An O atom (bonded to 1 In and 2 Zn; 3.85 Å from the defect) at an O vacancy with one H 3.6 Å away (charge -1; as H on metal; the missing O was bonded to 1 In and 3 Zn; the metals nearest to the vacant site are In at 2.0 Å, Zn at 2.1 Å, In at 2.4 Å, In at 2.6 Å and Zn at 3.1 Å) in amorphous oxide of In and Zn in the atomic ratio 1:1 was studied in r2SCAN (remark: not checked against measurements; a learned potential made the glass; it may ionize in a larger cell; metals trap two of the electrons, and in HSE06 such forms are almost never as stable as charge +1; without the cell's charged background, about 0.2 eV higher per unit of positive charge; with the core hole its sign may differ), where its initial-state O 1s core-level binding energy shift relative to the O average in the defect-free film equals -0.41 eV and its initial-state O 1s core-level shift (CLS) from the same atom's binding energy in the pristine structure equals 0.07 eV.
B₄Ta₃ (Immm) ((110) top surface, current in that plane and perpendicular to [1-10], single crystal with fully diffuse surfaces) was studied in r²SCAN + a Boltzmann size-effect model (remark: not checked against measurements; its bulk resistivity comes from a calculation that missed its lab check), where its thin-film resistivity at 295 K and 5 nm thickness equals 22.3 μΩ cm, its thin-film resistivity at 295 K and 10 nm thickness equals 17.0 μΩ cm and its thin-film resistivity at 295 K and 20 nm thickness equals 14.1 μΩ cm.